HfB₂ in P6/mmm, interstitial iron (Feᵢ) diffusion / RPBE on r2SCAN geometries (remark: not checked against measurements; may not be converged with the cell's size; a moment differs between the k-meshes; a structure wasn't relaxed in its final electronic state) / solution energy at the highest saddle point, relative to bulk Fe 8.98 eV
ZrB₂ in P6/mmm, interstitial indium (Inᵢ) diffusion / RPBE on r2SCAN geometries (remark: not checked against measurements; may not be converged with the cell's size; a lower path may be missing) / solution energy at the highest saddle point, relative to bulk In 15.21 eV